Computed values

Q: What does r2SCAN give for orthorhombic intermetallic ScHfZr4 [Immm]?
A: The permittivity at 633 nm (ε1) is 4.3 and the permittivity at 633 nm (ε2) is 23.

Q: What does r2SCAN give for hexagonal intermetallic ErMg2 [P63/mmc]?
A: The states at the Fermi level is 0.84 per eV per atom.